Calculated properties

HSE06 run on monoclinic zirconia [#14], nitrogen–fluorine defect pair (N_O–F_O), charge +1, spin 1/2, on the O site with 3 Zr at a mean 2.09 Å and the O site with 3 Zr at a mean 2.09 Å, about C1 symmetry, nucleus: Zr with 5 O at 2.04 to 2.23 Å, 1 F at 2.20 Å and 1 N at 2.20 Å, 2.2 Å from the atom with the most spin (remark: this charge is never the stable one; the isotropic part lacks core polarization) finished: axial hyperfine parameter b of ⁹¹Zr (defined by A∥ = a + 2b) = 0.56 MHz
RPBE//rev-vdW-DF2 run on Co(CO)3(NO)(ads) → Co(CO)2(NO)(ads) + CO(ads) on CoSi2(111) (Si termination, Cl precoverage 8.1 nm⁻²), 1.12 nm² cell (remark: the surface itself rearranges; the reactant is unbound in this method, so this means little) finished: reaction barrier measured from the adsorbed reactant = 1.70 eV
RPBE on rescaled rev-vdW-DF2 geometries run on P migration (inward) at TaSi2(10-12) (Si termination), 1.0 P atoms/nm², from its most stable site up to 2.15 Å deep to that 2.15 to 4.3 Å deep (remark: not checked against measurements; a host atom moved far off its site; metastable, as a structure with a displaced host atom lies over 1 eV lower; a lower route may have been missed; the saddle leads to a state with a displaced host atom; not the effective barrier, as the route passes a lower minimum that would trap the atom) finished: ETS − EIS without zero-point energy = 1.28 eV
HSE06 on r2SCAN geometries run on amorphous Ga-Zn oxide (Ga:Zn = 1:2), Zn atom (bonded to 4 O at 1.93 to 2.13 Å), defect-free, quenched sample 4 (remark: such values missed their lab check; a learned potential made the glass) finished: ⁶⁷Zn NMR quadrupolar coupling parameter C_Q = 17.1 MHz
RPBE run on ZrAl3 (zirconium trialuminide) [#139], D023 structure, in shear on (010) along [100], other stresses relaxed finished: true stress in shear at 1.4% strain = 1.36 GPa, true stress in shear at 3.5% strain = 3.38 GPa, true stress in shear at 7% strain = 6.60 GPa, true stress in shear at 10.5% strain = 9.42 GPa, true stress in shear at 14% strain = 11.8 GPa, true stress in shear at 17.5% strain = 13.5 GPa
r2SCAN run on N vacancy with added H near the SiO2/GaN(1-100) interface, 0.5 Å into the GaN from interface 1 (remark: one site in one model; one charge is only metastable; the passivant doesn't stay bonded at the defect; the same calculation in HSE06 missed its lab check) finished: energy of the 0/-1 transition level relative to the valence-band edge of GaN = 2.74 eV
LAK on r2SCAN geometries run on amorphous InGaZnO_x (In/Ga/Zn molar ratio 1/2/1), O atom (bonded to 3 In and 1 Ga; 3.51 Å from the defect) at interstitial H (charge -1; as a hydroxyl; nearest metals Zn at 2.5 Å, Ga at 2.5 Å, Ga at 2.6 Å, Zn at 2.9 Å and Ga at 3.1 Å) (remark: such values missed their lab check; a learned potential made the glass; it may ionize in a larger cell; metals trap two of the electrons, and in HSE06 such forms are almost never as stable as charge +1; includes a lasting rearrangement of the glass) finished: ¹⁷O quadrupolar coupling constant C_Q = 3.22 MHz
PBEsol run on amorphous SiO2 with 4.1 OH/nm², band of the bend of OH bonded to Si (the higher in wavenumber of 2 such; one mode per cell) at the reacting site after the step O-H* + SiMe3(OMe) → O-SiMe2(OMe)* + CH4, 1.5 nm² cell (remark: not checked against measurements; one small patch, and a learned potential made the glass; the product may have lower forms) finished: surface-normal component of the infrared intensity per cell = 28 km/mol
ωB97M-V/SMD//B3LYP-D4 run on third transition state in the aqueous cleavage of the Si-O bond of Si-OH at a corner of the cage Si4O6, whose other corners bear H (a cluster model of SiO2) by water, 3 further explicit waters, in pure water, associative path; at this point: H transfer finished: Wiberg bond order between the central Si and the leaving O = 0.51, IAO-derived charge of the silicon center = 1.86 e, IAO charge on the leaving O = -0.79 e
HSE06 on r2SCAN geometries run on amorphous indium zinc oxide with an atomic In:Zn ratio of 1:1, Zn atom (bonded to 4 O; 3.28 Å from the defect) at an O vacancy holding one H (charge +1; as H on metal; the missing O was bonded to 1 In and 3 Zn; nearest metals In at 1.8 Å, Zn at 2.1 Å, Zn at 2.3 Å, Zn at 3.1 Å and Zn at 3.3 Å) (remark: such values missed their lab check; a learned potential made the glass; includes a lasting rearrangement of the glass) finished: ⁶⁷Zn NMR quadrupolar coupling parameter C_Q = 17.8 MHz
binary-encounter-Bethe (BEB) theory on G0W0 levels//ωB97X-D3(BJ) run on gaseous Mg(vinyl)2, name: divinylmagnesium (remark: not checked against measurements) finished: Maxwellian electron-impact ionization rate coefficient at Te = 2 eV = 6.2e-16 m³/s, Maxwellian electron-impact ionization rate coefficient at Te = 3 eV = 4.4e-15 m³/s, Maxwellian electron-impact ionization rate coefficient at Te = 5 eV = 2.5e-14 m³/s, Maxwellian electron-impact ionization rate coefficient at Te = 10 eV = 1.1e-13 m³/s
r2SCAN on HSE06 geometries run on beta-silicon nitride, titanium–silicon defect pair (Ti_Si–Si_N), charge 0, spin 1/2, on the N site with 3 Si at a mean 1.73 Å, about Cs symmetry, nucleus: Si with 4 N at 1.72 to 1.73 Å, 3.53 Å from the atom with the most spin, mean of 2 alike finished: atomic spin population (Voronoi partitioning) = 0.005 electrons
r2SCAN with HSE06 band edges run on Ga3AlP4 [P-43m], Nb on Ga's site, an ordered alloy, with the pure elements as reservoirs (remark: not checked against measurements) finished: energy of defect formation with the Fermi level at the gap centre = 1.62 eV, ground-state defect charge for EF − EV = Eg/2 = 0.00 e
LAK on r2SCAN geometries run on amorphous InGaZnO_x (In/Ga/Zn molar ratio 2/3/1), Ga atom (bonded to 5 O and 1 H; to 5 O without the defect; 1.80 Å from the defect) at an O vacancy with one H 4.2 Å away (charge -1; as H on metal; the missing O was bonded to 2 In and 2 Ga; the metals nearest to the vacant site are In at 1.6 Å, Zn at 1.8 Å, Ga at 1.9 Å, Ga at 3.1 Å and Ga at 3.6 Å) (remark: such values missed their lab check; a learned potential made the glass; it may ionize in a larger cell; metals trap two of the electrons, and in HSE06 such forms are almost never as stable as charge +1) finished: C_Q(⁷¹Ga) = 15.8 MHz
optB88-vdW//rev-vdW-DF2 run on surface step Si3H8* → SiH3SiH2* + SiH3* on Si-terminated C54-TiSi2(111) with a preadsorbed CH3CH(CH3)O coverage of 4.4 nm⁻², 1.36 nm² cell (remark: not checked against measurements; the surface itself rearranges; the layer rearranges into a lower form than its reference; an adsorbed state may be short-lived; it may split as it lands; the layer rearranges into a higher form than its reference, and a lower one may exist; the layer has a lower arrangement that the search missed; the search may have missed a lower arrangement of the layer) finished: energy change of the surface reaction, each species adsorbed on its own = 1.32 eV
HSE06 run on GaN (gallium nitride), scandium–arsenic defect pair (Sc_Ga–As_N), charge +2, spin 1, about Cs symmetry finished: total spin population on the As atoms = 0.82 electrons, total spin population on the Ga atoms = 0.20 electrons, total spin population on the N atoms = 0.98 electrons, total spin population on the Sc atoms = -0.01 electrons